Computed values

When Rh self-diffusion along the coincidence interface of Rh(111) with bcc Ta(110) (coincidence lattice with 6:5 surface cells, θ = 19.5°, ε(Ta) = -0.4%, -2.4%) is calculated with PBEsol (remark: the same calculation in r2SCAN missed its lab check; an idealized interface; metastable, as the host can rebuild around the defect; the defect probably lies lower away from the interface), the Rh self-interstitial E_m ∥ [-101] is 0.70 eV and the Rh self-interstitial E_m ∥ [1-21] is 0.70 eV.
When Rh self-diffusion along the Σ5 (001) twist grain boundary in fcc Rh is calculated with r2SCAN (remark: this method missed its lab check; may depend on the cell's width), the Rh self-interstitial E_m ∥ [310] is 0.44 eV and the Rh self-interstitial E_m ∥ [-130] is 0.44 eV.